Q: What does r²SCAN give for amorphous SiO2/largely crystalline HfO2 with an oxide layer of 50% Dy and 50% La (remark: a learned potential made the glass)?
A: The V_t shift is -0.479 V, the added thickness is 2.745 Å and the relative energy per cation (crystalline oxide = 0) is -0.327 eV.

Q: What does r²SCAN with hybrid band edges give for the a-Al0.8Si0.2O0.36N0.83/GaN insulator-semiconductor interface (remark: a learned potential made the glass)?
A: The valence band offset (VBO, barrier for holes) is -0.397 eV.